Computed values

| Formula | Symmetry | Theory | Result |
|---|---|---|---|
| Cl3INV | P-1, #2 | hybrid DFT (HSE06) | calculated band gap Eg 2.37 eV |
| K2Na3O4Tl | Pnnm, #58 | r2SCAN shifted to the HSE06 gap | refractive index along the a axis at 589 nm 1.90; n (E ∥ b, λ = 589 nm) 1.89; refractive index for 589 nm light polarised parallel to the c-axis 1.92 |